tetragonal S2Si [I-42d, tetragonal]
functional: PBE+D3
relative energy E_rel (reference: Ibam structure): 13.22 meV/atom

akimotoite (MgO3Si) [R-3, rhombohedral]
functional: SevenNet-l3i5+D3(BJ) (machine-learned potential)
relative energy E_rel (reference: Ibam structure): -10.39 meV/atom

Se2Si [P21/c, monoclinic]
functional: PBE+D3(BJ)
relative energy E_rel (reference: Ibam structure): -17.50 meV/atom